Calculated properties

Compound  Space group  Functional  Remark  ρ_0 per at.% of excess Si, dilute limit, excess accommodated by off-center Si_Nb antisites [μΩ cm]
NbSi2  P6222, no. 180  RPBE + defect scattering theory  not checked against measurements; this defect holds the excess only above a site fraction of about 7e-04 at 400 °C  58.6